Computed values

| formula | symmetry | system | method | remark | result | lab value |
|---|---|---|---|---|---|---|
| Co3PtNi3 | P63/m | (0001) surface, 10.2 Å film | PBEsol | - | γ_surf 2.26 J/m^2 | - |
| Ca6FeN5 | P63/mcm | - | AM05 | - | DOS within ~0.4 eV of E_F 0.268 states/eV per atom; spin polarization P close to the Fermi level 46.14 %; largest single-site spin moment (m_max) 2.109 Bohr magnetons | - |
| Mg6Si2N | Fm-3m | (111) surface, 19.5 Å film | PBEsol | - | γ_surf 0.81 J/m^2 | - |
| Al7CdIn6Mg2Sr4 | P-42m | two solute atoms far from each other | r2SCAN | - | DOS within ~0.4 eV of E_F 0.258 states/eV per atom | - |
| As3InPd4Sr2 | C222 | point defect Co_Pd (site 1 of 3), substituted fraction x = 1/12 | PBEsol | - | energy of substitution 0.68 eV | - |
| Y4Au3Zn | Pmm2 | neutral Au vacancy (site 2 of 3), 32-atom cell | r2SCAN | - | average outward movement of the atoms coordinating the defect site -0.003 Å; largest displacement of a host atom 0.078 Å | - |
| Ti5Se4 | I4/m | La substituting for Ti (7-fold site), 10% La | HSE06 | - | DOS within ~0.4 eV of E_F 0.464 states/eV per atom | - |
| Y4Ga2Sn3Ge | Cm | - | r2SCAN | - | volume per atom 24.6 Å³/atom | - |
| Ge7Ni2Os2SiY4 | Cm | - | r2SCAN | - | volume per atom 18.4 Å³/atom | - |
| Au2Ga2Y(1 0 0) surface | I4/mmm | 4.0-Å-thick slab | r2SCAN+SOC | - | γ_surf 1.17 J/m^2 | - |
| CuO6SrTe | P312 | point defect V_O^0, 27-atom simulation cell | HSE06 | - | DOS within ~0.4 eV of E_F 0.003 states/eV per atom; total spin magnetic moment of the cell 3 Bohr magnetons; largest single-site spin moment (m_max) 1.093 Bohr magnetons | - |
| CaCu6Si2 | P4/mmm | point defect Cu_Si^0, 36-atom cell, chemical potentials of the pure elements | HSE06 | doubtful: it includes the strain energy of another functional's geometry | formation energy E_f 1.00 eV | - |
| Ca2IrPt3Si4 | P-4m2 | point defect N_i^0, 30-atom simulation cell | HISS | - | DOS within ~0.4 eV of E_F 0.241 states/eV per atom | - |
| Al4Co2CuRu | I4/mmm | point defect Cu_Ru^0, 32-atom cell, chemical potentials of the pure elements | r2SCAN+SOC | - | formation energy E_f 1.13 eV | - |
| Ag2In2OS3 | Pm | - | PBEsol | - | conduction-band effective mass 0.17 m_e | - |
| AsMnSe4 | - | point defect Se_As^0 in a sheet, 36-atom simulation cell | r2SCAN | - | out-of-plane distance between the outermost atoms 2.970 Å; average outward movement of the atoms coordinating the defect site 0.033 Å; largest displacement of a host atom 0.040 Å | - |
| LiPbYb(11-20) surface | P-6m2 | 7.3-Å-thick slab | HSE06 | doubtful: it includes the strain energy of another functional's geometry | γ_surf 0.78 J/m^2 | - |
| AuCsPRb | Amm2 | point defect V_Au^0, 32-atom simulation cell | r2SCAN0 | - | total spin magnetic moment of the cell 1 Bohr magnetons; largest single-site spin moment (m_max) 0.271 Bohr magnetons | - |
| AlB2-type ZrB2 | P6/mmm | Br substituting for B, 1 in 16 | SCAN | - | DOS within ~0.4 eV of E_F 0.201 states/eV per atom | - |
| MnPd2Ga | I4/mmm | - | MACE-MPA-0 (machine-learned potential) | without LO-TO splitting | highest Γ-point phonon frequency 207 cm-1 | - |
| AlIn3Sc8Se4 | R-3m | - | PBEsol | - | volume per atom 21.4 Å³/atom | - |
| Al2In2N7Sc3 | R-3m | - | HSE06 | - | calculated maximum bandgap in the neighbourhood of the Fermi energy 1.745 eV; calculated electronic gap between occupied and empty levels 1.745 eV | - |
| IrRhZnSn | F-43m | (110) surface, 11.0 Å film | MACE-MPA-0 (machine-learned potential) | - | γ_surf 1.15 J/m^2 | - |
| orthorhombic CaTiO3 | Pnma | Bi substituting for Ca, 12.5% Bi | LDA | doubtful | total spin magnetic moment of the cell 0.000 Bohr magnetons; largest single-site spin moment (m_max) 0.000 Bohr magnetons | - |
| LaNbO4 | P2/c | - | HSE06 | - | a 5.284 Å; b-axis lattice constant 5.711 Å; unit-cell edge length c 5.475 Å; density 5.979 g/cm3; average nearest-neighbor distance 1.985 Å; conventional-cell β 95.93 deg | LaNbO4 (monoclinic, C2/c): density 5.906 g/cm³ (powder, X-ray density, XRD unit cell) |
| CaGa2Pt2 | P4/nmm | - | r2SCAN+rVV10 | - | volume per atom 18.3 Å³/atom | - |
| AgBiCa(10-10) surface | P63mc | 8.3-Å-thick slab | r2SCAN | - | average nearest-neighbor distance 2.915 Å; z_max − z_min of the slab's atomic positions 7.042 Å; shortest nearest-neighbor distance 2.772 Å | - |
| Cd2HgSeTe2(0 1 0) surface | Cmc21 | 11.7-Å-thick slab | HSE06 | - | electron affinity χ 4.13 eV | - |
| Cl5NiRb2 | I4mm | - | HSE06 | - | calculated bandgap 1.75 eV | - |
| CaGa2PdPt | I-4m2 | point defect V_Ca^0, 25-atom cell, chemical potentials of the pure elements | PET-OMat-S (machine-learned potential) | - | formation energy E_f 2.75 eV | - |
| enargite (AsCu3S4) | - | point defect Br_S (site 2 of 3), substituted fraction x = 1/16 | PET-OMAD-S (machine-learned potential) | - | energy of substitution 0.08 eV | - |
| Mg2SSe(1 1 0) surface | I-42d | 10.2-Å-thick slab | r2SCAN | - | γ_surf 0.60 J/m^2 | - |